DFT results

r2SCAN gives RbO2 (Immm) an elongation of the equilibrium shape of 1.11, a flatness of the equilibrium shape of 1.03, a share of the equilibrium shape on its main form of face of 65 %, a mean surface energy of the equilibrium shape of 0.15 J/m², a formation energy of a 5 nm particle of -0.911 eV per atom and a sphericity of the equilibrium shape of 0.80.
r²SCAN+rVV10 gives Zr4NbTe4 (I4/m) a volume of 24.5 Å³/atom.